First-principles data

Mg30AlVO32 (P4/mmm)
functional: r²SCAN+U
hole mass (in the ab plane): 7.7 m_e
hole mass (along c): 4.8 m_e

Tl2BaZnF6 (R-3)
functional: DFT (r2SCAN)
hole mass (in the ab plane): 7.3 m_e
hole mass (along c): 2.3 m_e

Tl3Tm2BiTe6 (C2/m)
functional: r²SCAN+rVV10
hole mass (at 8° from c): 0.20 m_e
hole mass (at 8° from the normal to the bc plane): 0.33 m_e
hole mass (along b): 0.37 m_e

TlGeIrO6 (P-31c)
functional: DFT (r2SCAN)
hole mass (in the ab plane): 0.66 m_e
hole mass (along c): 10 m_e

Cs2SeBr2Cl4 (I4/mmm)
functional: r²SCAN+rVV10
hole mass (in the ab plane): 2.8 m_e
hole mass (along c): 0.99 m_e

MnMo2Se4S2 (Cc)
functional: r²SCAN+rVV10
hole mass (normal to the bc plane): 0.79 m_e
hole mass (along c): 0.86 m_e
hole mass (along b): 0.92 m_e

RbKMn2Br6 (C2/c)
functional: r²SCAN+U+rVV10
hole mass (along b): 6.9 m_e
hole mass (at 33° from c): 26 m_e
hole mass (at 33° from the normal to the bc plane): 28 m_e

Sr2MnNbO6 (C2/c)
functional: r²SCAN+U
hole mass (along [101]): 0.94 m_e
hole mass (along b): 1.2 m_e
hole mass (at 2° from [10−1]): 1.5 m_e

C16H18ClNO2S (P-1)
functional: r²SCAN+rVV10
hole mass (at 4° from a): 3.2 m_e
hole mass (at 3° from the normal to the ab plane): 6.9 m_e
hole mass (at 11° from b): 26 m_e

Sb6O13 (Imm2)
functional: DFT (r2SCAN)
hole mass (along a): 1.4 m_e
hole mass (along b): 1.8 m_e
hole mass (along c): 10 m_e

CH5NaO6P2 (P21/c)
functional: r²SCAN+rVV10
hole mass (along b): 2.5 m_e
hole mass (at 8° from the normal to the bc plane): 28 m_e

Na2LiInSb2 (Ibam)
functional: r²SCAN+rVV10
hole mass (along c): 0.31 m_e
hole mass (along a): 0.38 m_e
hole mass (along b): 1.2 m_e